Computed values

crystal; symmetry; case; functional; remark; result; observed
SiP (silicon phosphide); -; neutral Si-on-P antisite (SiP) (site 3 of 3) in a sheet, 36-site supercell, μ_P at the P-rich limit; r²SCAN; -; E_f 2.20 eV; -
Ge3BrI5; P3m1; In substituting for Ge (site 2 of 3), 16.7% In; r²SCAN; doubtful; "total magnetic moment per cell 0.278 μB; largest local magnetic moment (spin contribution) 0.091 μB"; -
(001)-oriented scheelite lanthanum niobate surface; -; thickness t = 5.7 Å; GGA-PBEsol; -; VBM depth below vacuum 6.80 eV; -
NbSiAs; #129; Si-site Cu (CuSi), 1 of 8 replaced; r²SCAN; -; electronic DOS in a window of about ±0.4 eV centered on the Fermi energy 0.310 states/eV per atom; -
Hf2ZrCN2; P3m1; neutral N interstitial, 24-atom cell, from the pure elements; GGA-PBE; doubtful: it includes the strain energy of another functional's geometry; E_f 2.60 eV; -
HfZrTiSiO8; #119; -; HSE06; -; calculated band gap 5.35 eV; -
In3Al2P5; Imm2; neutral In-on-Al antisite, 30-atom cell, from the pure elements; GGA-PBE; -; E_f 0.78 eV; -
PtS2 (platinum(IV) sulfide); #164; -; PBE+D3(BJ); -; "lattice parameter along the a axis 3.579 Å; unit cell dimension c 4.674 Å; crystallographic density Dx 8.303 g/cc; ⟨dNN⟩ 2.392 Å; mean interlayer spacing ⟨d⟩ 4.674 Å"; a = 3.55, c = 5.03 Å (CdI2 type (C6)), density = 7.85 g/cm³ (300 K)
Ca2SnO4 (calcium orthostannate); #55; (010) facet, thickness t = 9.7 Å; LDA; -; specific surface energy 1.58 J/m2; -
Pd4Te3S5; #146; -; GGA-PBEsol; doubtful: it includes the strain energy of another functional's geometry; formation energy per atom -0.26 eV per atom; -
Fe12Pt2SiGe; #139; -; r²SCAN; doubtful: it includes the strain energy of another functional's geometry; E_mix (ref. Fe6PtGe and Fe6PtSi, both P4/mmm) 0.725 meV atom⁻¹; -
(001)-oriented alpha-cristobalite-like carbon dioxide surface; #92; thickness t = 12.7 Å; GGA-PBE; -; VBM depth below vacuum 9.15 eV; -
Hf6ZrTiC2N6; #6; -; GGA-PBEsol; doubtful: it includes the strain energy of another functional's geometry; formation energy per atom -1.74 eV per atom; -
MgZnO2; -; (010) film, about 11 Å thick ({10-10} on the underlying hexagonal axes), with Cd for the outermost Mg; PW91; -; VBM depth below vacuum 5.14 eV; -
(110)-oriented CsCl-type AuZn surface; -; thickness t = 9.0 Å; WC; -; electronic DOS in a window of about ±0.2 eV centered on the Fermi energy 0.235 states/eV per atom; -
(100)-oriented Ni2MnGa surface; #139; thickness t = 5.7 Å; GGA-PBE; -; specific surface energy 1.73 J/m2; -
GaAl4As3Sb2; #8; neutral Al vacancy (VAl) (next to 2 As and 2 Sb), 30 atoms per supercell; r²SCAN; -; "calculated widest gap in the density of states around EF 0.542 eV; calculated energy gap between occupied and unoccupied states 0.000 eV"; -
(100)-oriented AgCuNiSn surface; #31; thickness t = 8.7 Å; GGA-PBEsol; -; specific surface energy 1.14 J/m2; -
hexagonal molybdenum ditelluride; -; Mo-site Fe (FeMo), 1-in-8 doping, with -2% equibiaxial strain parallel to (0001); rev-vdW-DF2; -; substitution energy 1.50 eV; -
matlockite-type SrFCl; P4/nmm; (100) surface, 4.2 Å film; GGA-PBE; -; "⟨dNN⟩ 2.583 Å; film thickness measured between the outermost atomic centers 3.158 Å; minimum nearest-neighbour distance 2.422 Å"; -
TiTaO4; Pmn21; -; SevenNet-l3i5 (machine-learned potential); -; formation energy per atom -2.84 eV per atom; -
Na2ReI6; R-3; sheet, 1 layer; GGA-PBE; doubtful: it includes the strain energy of another functional's geometry; formation energy per atom -0.66 eV per atom; -
(11-20)-oriented Mg2Zn3S5 surface; #160; thickness t = 3.9 Å; WC; doubtful: it includes the strain energy of another functional's geometry; specific surface energy 0.52 J/m2; -
TiCoNi2Al2; #156; -; EAM (force field); -; "elastic modulus C11 169.6 GPa; elastic modulus C12 85.50 GPa; elastic modulus C13 60.08 GPa; elastic modulus C33 200.3 GPa; elastic modulus C44 18.67 GPa"; -
GaAl4; #12; -; MACE-MPA-0 (machine-learned potential); -; atomic volume 16.7 A^3/atom; -
CrBr3 (chromium(III) bromide); -; two-dimensional crystal; WC; -; electron affinity 4.79 eV; -
HfPbSi4N8; #1; -; GGA-PBE; -; effective mass of electrons 0.42 mₑ; -
Al2SeS; #187; neutral Al-on-Se antisite (AlSe), relative to the pure elements, supercell of 32 atoms; r²SCAN+D3(BJ); doubtful: it includes the strain energy of another functional's geometry; E_f 4.72 eV; -
(10-10)-oriented hcp gold surface; #194; thickness t = 20.2 Å; r²SCAN; -; electronic DOS in a window of about ±0.4 eV centered on the Fermi energy 0.298 states/eV per atom; -
SiO2 (silicon dioxide); #82; (110) facet, thickness t = 12.5 Å; GGA-PBE; -; electron affinity 4.39 eV; SiO2 (amorphous): electron affinity = 0.9 eV (298 K)
ZrGeO4 (zirconium germanate); #65; -; SCAN; doubtful: it includes the strain energy of another functional's geometry; formation energy per atom -2.73 eV per atom; -
WMoS4; #164; neutral Mo-on-W antisite (MoW), relative to the pure elements, supercell of 48 atoms; LDA; doubtful: it includes the strain energy of another functional's geometry; E_f -0.23 eV; -